At the RPBE//rev-vdW-DF2 level, *W(C2H5) → *W + *C2H5 on W(110) shows an activation barrier from the adsorbed reactant of 0.45 eV. According to PBE0-D3(BJ)/SMD//B3LYP-D4, the aqueous reaction in which H2O2 oxidizes the germanium cluster model Ge(GeH3)2(OH)-H at its Ge–H bond (3 additional explicit water molecules, 1 M etchant, single-step oxidation) (remark: this method missed its lab check) has a Gibbs energy of the reactant complex relative to the separated reactants (25 °C) of 16.3 kJ/mol, a Gibbs energy of the transition state relative to the separated reactants (Ge-O forms, H-O forms, Ge-H breaks, O-O breaks and H transfer, 25 °C) of 119.5 kJ/mol and a Gibbs energy of the product complex relative to the separated reactants (25 °C) of -366.1 kJ/mol. According to B2GP-PLYP-D3(BJ)//ωB97X-D3(BJ), the electron-induced heterolysis Zr(NH2)4 → Zr(NH2)3⁺ + NH2⁻ in the gas phase (remark: not checked against measurements) has a thermochemical threshold energy at 0 K of 9.35 eV. At the RPBE//r2SCAN+rVV10 level, the reaction N (adatom) + Si (top layer) → N (top layer) + Si (adatom) (an adatom's exchange into the top layer) on clean Si(001)-2×1, strained by +3.0% in its plane (2.51 nm² cell) (remark: not checked against measurements; a bare dimer is flat rather than buckled in some state; on this stretched face a flat dimer may be lower) shows a reaction energy of 0.67 eV. According to ωB97M-V/SMD//B3LYP-D4 with 12 explicit outer waters, aqueous [Ni(H3SiO4)(OH)(H2O)4] (octahedral, triplet, ligand bound by 1 O, protonated at O ×3; ligand, in any protonation state: silicate) has a total intrinsic atomic orbital charge on the outer waters of 0.10 e. At the transition-state theory on r2SCAN+rVV10 level, the reaction [C4H7O2]* + MoO2Cl2 → Cl* + [C4H7O2]MoO2Cl at a full inhibitor layer of butanoic acid (bound by nPrCOOH + OH* → C4H7O2* + H2O; 3.4 per nm²) on a-SiO2 with an OH site density of 4.1 sites/nm² (10 Pa gas pressure, 1.45 nm² cell) (remark: not checked against measurements; one patch of a glass that a learned potential made; the slab has a lower form; with estimated vibrations) shows a log10 of the prefactor of the reaction from the adsorbed state in s⁻¹ (400 °C) of 13.2 and a log10 of the rate constant of the reaction from the adsorbed state in s⁻¹ (400 °C) of -1.2. According to transition-state theory on HSE06-D3(BJ)//r2SCAN+rVV10, the reaction [C2H3O2]* + Ru(dmpd)2 → dmpd* + [C2H3O2]Ru(dmpd) (Ru(dmpd)2 = bis(2,4-dimethylpentadienyl)ruthenium) at a full inhibitor layer of acetic acid (bound by AcOH + NH2* → C2H3O2* + NH3; 4.3 per nm²), less one molecule per cell, on amorphous Si3N4 with 4.3 NH2 and 4.3 NH per nm² (1.16 nm² cell, gas at 10 Pa) (remark: not checked against measurements; from a constrained structure, not a true saddle; its edge-sharing tetrahedra may be unusually reactive; one patch of a glass that a learned potential made; the slab has a lower form; with estimated vibrations) has a log10 of the rate constant of the reaction from the adsorbed state in s⁻¹ (250 °C) of -32.1. According to PBEsol on HSE06 geometries, a regular Si-Si bond with added H (charge -1; 0.5 Å into the Si from the interface; nearest its centre are Si at 0.7 Å, O at 1.2 Å and O at 1.9 Å) in a stack of SiO2-covered Si(001) (model #3) (remark: atoms' shifts narrowly missed their lab check; one small model of the interface; the passivant doesn't stay bonded at the defect; the named bond stays whole, and another breaks) has an initial-state Si 2p binding-energy shift caused by the defect (one atom 0.7 Å from the defect's centre) of -0.29 eV, an initial-state O 1s binding-energy shift caused by the defect (one atom 1.2 Å from the defect's centre) of -0.31 eV, an initial-state O 1s binding-energy shift caused by the defect (one atom 1.9 Å from the defect's centre) of -0.33 eV, an initial-state Si 2p binding-energy shift caused by the defect (one atom 2.3 Å from the defect's centre) of -0.67 eV, an initial-state Si 2p binding-energy shift caused by the defect (one atom 3.0 Å from the defect's centre) of -0.26 eV and an initial-state Si 2p binding-energy shift caused by the defect (one atom 3.1 Å from the defect's centre) of -1.35 eV.